C (Fd-3m), Mg on C's site next to a vacancy of C, charge -1, spin 3/2, about C2h symmetry
functional: PBEsol on HSE06 geometries
remark: such values missed their lab check; the ground state is unsure; not a gapped ground state in this method; not corrected for spin contamination; values under 150 MHz may be the supercell's
axial ZFS DSS from the spin-spin interaction alone: 510 MHz
magnitude of the spin-spin contribution to the fine-structure parameter E: 18 MHz

fluorinated wurtzite ZnO(10-10) slab, 11.9 F per nm², Cl atom (in Cl4Ta; bonded to Ta; one of 2 alike) of reacted TaCl5 (split into Cl4Ta (on F, O and Zn) and Cl (on Zn)), surface coverage 0.75 nm⁻²
functional: r2SCAN+rVV10
remark: the surface is metastable, as it has a lower form; other products may be lower
bond length d(Cl-Ta): 2.27 angstrom
z − z(top heavy atom of the adsorbate-free surface): 2.0 angstrom

bare Mo(110), band of the symmetric Mo-Cl stretch of Cl bonded to three Mo (mixed with the symmetric W-Cl stretch of Cl bonded to Mo and W; one mode per cell) at the reacting site before the step WCl4* → WCl3* + Cl* (earlier: WCl5 dissociates at its bond to Cl), 1.1 nm² cell
functional: DFT-PBEsol
average interatomic distance in the bonds that stretch: 2.464 angstrom

pristine (110) facet of Nb, ordered monolayer of the carboxylic acid C11H5F17O2 (R-COOH → RCOO* + ½ H2, R = 1H,1H,2H,2H-perfluorodecyl), coverage 3.26 molecules nm⁻², 1 per surface cell
functional: rev-vdW-DF2
remark: not checked against measurements
substrate workfunction (WF) before SAM deposition: 4.68 eV

amorphous In-Ga-Zn-O (In:Ga:Zn = 1:1:2), O atom (bonded to 1 Ga and 2 Zn; 1.60 Å from the defect) at interstitial H (charge +1; as a hydroxyl; nearest metals Ga at 2.5 Å, In at 2.7 Å, Zn at 2.7 Å, Zn at 2.7 Å and Zn at 2.9 Å)
functional: DFT-r2SCAN
remark: such values missed their lab check; a learned potential made the glass
C_Q (e²qQ/h) of ¹⁷O: -2.63 MHz
electric field gradient asymmetry parameter: 0.73

adsorbed AlH2Cl on the Al/Cu-terminated (001) facet of the η2 phase of CuAl (lattice parameters a > c > b)
functional: detailed balance with unit sticking on optB88-vdW//rev-vdW-DF2
remark: the same calculation in rev-vdW-DF2 missed its lab check on binding energies
log10 of the desorption rate constant in s⁻¹ at 200 °C: -4.9
log10 of the desorption rate constant in s⁻¹ at 300 °C: -1.1
log10 of the desorption rate constant in s⁻¹ at 400 °C: 1.5

amorphous Si2N2O network, reaction Si-N + CH3OH → Si-OCH3 + H-N of one molecule with one Si-N bond, for a single 1.72 Å bond selected for its low transition-state energy, attacked Si coordinated by 1 O and 3 N, leaving N by 3 Si at 87° and 122° to that bond
functional: PBE0-D3(BJ) on r2SCAN+rVV10 geometries
remark: the same calculation in r2SCAN+rVV10 missed its lab check on reaction energies; a learned potential made the glass; the attacked bond doesn't fully break
ΔE_rxn (vs. free molecule + empty glass, negative = favourable): 0.18 eV

amorphous In-Ga-Zn-O (In:Ga:Zn = 4:2:3), O atom (neighbours Ga at 1.93 Å (which has 5 O), Zn at 1.94 Å (4 O), Ga at 2.03 Å (5 O), In at 2.29 Å (4 O); 3.26 Å from the defect) at an O vacancy holding one H (charge 0; as H on metal; the missing O was bonded to 3 In; nearest metals In at 2.1 Å, In at 2.2 Å, In at 2.3 Å, Ga at 3.0 Å and Zn at 3.4 Å)
functional: LAK on r2SCAN geometries
remark: a learned potential made the glass; it may ionize in a larger cell; this form is never the stable one in HSE06
s-like net spin within the atom's PAW radius: 0.014 electrons
p contribution to the atom's net spin in its projector augmented-wave (PAW) sphere: 0.063 electrons